PBEsol predicts that NiCoO2 in R-3m has a lowest q = 0 optical phonon frequency ν_opt (minus sign if imaginary) of 189.6 cm^-1.

PBEsol gives rhombohedral TiInSeS in R3m (remark: without LO-TO splitting) a highest-frequency Γ mode without LO–TO splitting of 358 cm^-1.

optB88-vdW predicts that Rb2MgCdF6 in Fm-3m (remark: doubtful: it includes the strain energy of another functional's geometry) has a heat of formation of -3.10 eV/atom.

PBEsol predicts that monoclinic Sc₃Ga₂N₅ in C2/m has a lowest q = 0 optical phonon frequency ν_opt (minus sign if imaginary) of 112.9 cm^-1, a direction-averaged optical dielectric constant of 9.468, an average lattice thermal conductivity at room temperature of 5.247 W/(m K), a mean phonon thermal conductivity κph at room temperature, excluding phonon-isotope scattering of 5.256 W/(m K) and a directionally averaged long-wavelength refractive index of 3.077.

PBEsol gives monoclinic K₃Bi₃TeS₂Se₃ in Cm a G_VRH of 20.09 GPa, a Hill Young's modulus EH of 50.58 GPa, an ω_max(Γ) of the simulation cell of 209.5 cm^-1, an enthalpy of mixing ΔH_mix from the R3m end members KBiSSe and KBiTeSe of 15.82 meV per atom, a Poisson's ratio (Hill) of 0.259 and a longitudinal sound speed in the polycrystalline material of 3.361 km/s.

r2SCAN gives tetragonal Cu₃Al in P4/mmm a theoretical bandgap energy of 0.00 eV.

HSE06 gives trigonal Ag₂TeF₆ in P-31m (remark: without LO-TO splitting) a highest-frequency Γ mode without LO–TO splitting of 511 cm^-1.

OFR2 gives Cs2TaOBrF4 in I4mm a volume per atom of 23.9 Å³ per atom.

PBEsol predicts that hexagonal KAs₄O₆I in P6/mmm has a bulk modulus of 38 GPa.

AM05 gives RbF2 in I4/mmm (+3% uniaxial strain along [100]) an average DOS within approximately ±0.2 eV of the Fermi level of 1.455 states/eV per atom, a mean magnitude of the group velocity on the Fermi surface of 1.118 10⁵ m/s, an energy relative to the unstrained structure of 1.206 meV per atom and a uniaxial normal stress (compression negative) of 0.755 GPa.

LDA predicts that trigonal ScAlN₂ in P3m1 (at 5 GPa) has a theoretical Eg^dir of 3.354 eV.

HSE06 gives orthorhombic LiFeF₄ in Cmmm (+0.8% uniaxial strain along [100]) an ω_max(Γ) of the simulation cell of 543.7 cm^-1, a maximum local spin moment of 4.228 Bohr magnetons, an energy relative to the unstrained structure of 0.357 meV per atom and a uniaxial normal stress (compression negative) of 1.277 GPa.